DFT results

Crystal & Symmetry & System & experimental value & Method & Remark & Magnetic moment per atom [μB per atom] \\
\hline
NiPtFe2N & P4/mmm, No. 123 & at 10 GPa & - & rVV10 & - & 1.20 \\
Li4MnVP3O12 & P1 & - & - & SOGGA & - & 0.33 \\
rhombohedral YCr$_{2}$AlO$_{6}$ & R3, no. 146 & R3 ordering, 50% unlike pairs & - & HSEsol & not the ground state & 0.60 \\
tetragonal CrFe$_{2}$Ni$_{5}$ & I4/mmm, no. 139 & (001) plane strained biaxially by -3% & - & optB86b-vdW & doubtful & 0.62 \\
cubic C$_{4}$H$_{12}$Br$_{4}$FeAs & F-43m, no. 216 & at 1 GPa & - & HSEsol & - & 0.23 \\
monoclinic FeGe$_{2}$ & C2/m, no. 12 & - & - & HSEsol & - & 0.41 \\
tetragonal Co$_{4}$Pt$_{5}$Cd & P4/mmm, no. 123 & same cell size and shape as Co$_{4}$Pt$_{5}$Zn & - & LDA & - & 0.84 \\
trigonal Ni$_{2}$Au & P-3m1, no. 164 & - & - & r2SCAN-L & - & 0.42 \\
TlUF6 & R-3 & - & - & PBEsol+SOC & - & 0.10 \\
CrPd2Ag & P4/mmm & at 8 GPa & - & HSE06 & - & 0.95 \\
tetragonal Fe$_{2}$NiB & I-4, no. 82 & under uniaxial strain of +1% in the [001] direction & - & r2SCAN & - & 1.39 \\
orthorhombic Sr$_{2}$Cr$_{3}$Ge$_{2}$ & Pmma, no. 51 & - & - & PBE & - & 0.00 \\
tetragonal Fe$_{2}$NiZnP & P4/mmm, no. 123 & - & - & AM05 & not the ground state & 0.79 \\
hexagonal VFeGaC & P6$_{3}$mc, no. 186 & - & - & r2SCAN+rVV10 & - & 0.50 \\
cubic VPt$_{3}$ & Pm-3m, no. 221 & at 6 GPa & VPt3 (Cu3Au type, Pm-3m) at ambient pressure: saturation moment per atom = 0.0253 μB (atomically ordered) & LDA & - & 0.32 \\
tetragonal MnCu$_{4}$Hg$_{5}$ & P4/mmm, no. 123 & (001) plane strained biaxially by +1.2% & - & PBEsol & - & 0.37 \\
Fe3Ni5 & Cmmm & - & - & TM & - & 1.44 \\
Ca2CoZnO2S2 & P3m1 & - & - & TPSS & - & 0.38 \\
monoclinic IrMn$_{3}$Ag$_{2}$ & Pm, no. 6 & - & - & PBEsol & - & 0.56 \\
trigonal Gd$_{2}$S$_{2}$Te & P-3m1, no. 164 & - & - & PBEsol+U+SOC & - & 2.78 \\
monoclinic GeCu$_{2}$O$_{4}$ & C2/c, no. 15 & -1.5% biaxial strain in (110), no Poisson relaxation & - & PBEsol & doubtful: it relaxed to a cell whose proportions differ from the given one's by over 8% & 0.00 \\
Al4Ni2RuMn & No. 123 & - & - & HSE06 & - & 0.37 \\
Hf3FeIr2 & P4/mmm & +1.2% biaxial strain in the (001) plane & - & SOGGA & doubtful & 0.10 \\
NpPt2Ge2 & I4/mmm & - & - & BEEF-vdW & not the ground state; doubtful: the run may have ended in a false, metastable or unconverged electronic or spin state & 0.85 \\